First-principles data

the reaction AlF2I* → AlFI* + F* on Al-terminated γ-TiAl(110) was studied in rev-vdW-DF2 (remark: this method puts whole depositions too far uphill), where its energy of reaction with all species adsorbed separately equals 0.41 eV. The reaction SiH3Me → SiH2Me* + H* (SiH3Me = methylsilane) on Si0.5Ge0.5(100)-(2×1), with one Cl on each dimer atom (1.22 nm² cell) was studied in ωB97M-V//r²SCAN+rVV10 (remark: not checked against measurements; one random arrangement of the alloy), where its reaction energy from the separated reactants to the adsorbed products equals 0.27 eV. Within optB88-vdW//rev-vdW-DF2, TiBr3* dissociation into TiBr2* and Br* on the Si-terminated C49-TiSi2(021) surface (a < c < b) (remark: this method puts whole depositions too far uphill; the surface itself rearranges) is found to have an energy of reaction with all species adsorbed separately of -0.06 eV. Within rev-vdW-DF2, the reaction Al(CH3O)I2* → Al(CH3O)I* + I* on Al-terminated Al3Ta(110) (remark: this method puts whole depositions too far uphill) is found to have an energy of reaction with all species adsorbed separately of 0.47 eV. The reaction O-H* + SiMe2(NMe2)2 → O-SiMe2(NMe2)* + HNMe2 (SiMe2(NMe2)2 = bis(dimethylamino)dimethylsilane) on β-Si3N4(0001) surface terminated with 6.0 OH nm⁻² and 6.0 NH nm⁻² (supercell area of 1.50 nm²) was studied in rev-vdW-DF2//r²SCAN+rVV10 (remark: not checked against measurements; the slab has a lower form), where its reaction energy from the separated reactants to the adsorbed products equals -1.86 eV, its reaction energy including product desorption, relative to the separated reactants equals -1.01 eV and its gaseous product desorption energy equals 0.86 eV. the reaction SiH3I* → SiH3* + I* on Co/Si-terminated CoSi(100) was studied in rev-vdW-DF2 (remark: not checked against measurements), where its energy of reaction with all species adsorbed separately equals -0.10 eV. Within r²SCAN+rVV10//rev-vdW-DF2, the reaction Al(CH3CH(CH2)CH3)(CH2CHCH2)* → Al(CH3CH(CH2)CH3)* + CH2CHCH2* on Al/Ni-terminated NiAl(110) (remark: this method puts whole depositions too far uphill) is found to have an energy of reaction with all species adsorbed separately of -0.04 eV. Within rev-vdW-DF2//r²SCAN+rVV10, the reaction Ru(dmbd)(CO)3 → Ru(dmbd)(CO)2* + CO* (Ru(dmbd)(CO)3 = tricarbonyl(2,3-dimethylbutadiene)ruthenium) at a full inhibitor layer of ethanol (bound by EtOH → C2H5O* + ½ H2; 5.7 per nm²) on clean (0001) surface of ruthenium (supercell area of 1.57 nm²) (remark: not checked against measurements; the inhibitors move aside, over an unknown barrier) is found to have a reaction energy from the separated reactants to the adsorbed products of -0.61 eV. The reaction O-H* + Si(nPr)(OMe)3 → O-Si(nPr)(OMe)2* + MeOH (Si(nPr)(OMe)3 = trimethoxy(propyl)silane) on amorphous MoO3 with an OH density of 4.1 nm⁻², as a model of native Mo oxide (supercell area of 1.46 nm²) was studied in rev-vdW-DF2//r²SCAN+rVV10 (remark: not checked against measurements; one patch of a glass that a learned potential made), where its reaction energy from the separated reactants to the adsorbed products equals -0.62 eV, its reaction energy including product desorption, relative to the separated reactants equals -0.33 eV and its gaseous product desorption energy equals 0.29 eV. The reaction SiH2(g) + Cl* → SiH2Cl* (insertion in a surface bond) at a surface Si atom on Si(001)-(2×1)-Cl surface (surface supercell of 2.36 nm²) was studied in RPBE//r²SCAN+rVV10 (remark: not checked against measurements; a structure isn't fully relaxed), where its reaction energy relative to the separated reactants equals -2.23 eV. The ligand transfer F* + BCl3 → Cl* + BFCl2, which hands Cl to the added Al atom (originally bonded to 5 F; already with 2 Cl in place of as many F) on α-AlF3(01-12) carrying one AlF3 adspecies (cell area 1.92 nm²) was studied in HSE06-D3(BJ)//r²SCAN+rVV10 (remark: not checked against measurements; other bonds change too; the product has a lower form), where its reaction energy at infinite separation of both reactants and products equals 0.26 eV and its energy change on desorption of the gaseous product equals 0.24 eV. The reaction O-H* + WF6 → O-WF5* + HF (first ligand exchange) on hydroxylated monoclinic HfO2(-111) with 2.3 terminal and 2.3 bridging OH/nm² (surface supercell of 1.31 nm²) was studied in HSE06-D3(BJ)//r²SCAN+rVV10 (remark: not checked against measurements), where its E_rxn at the most stable site found (separated products vs. separated reactants) equals -2.43 eV.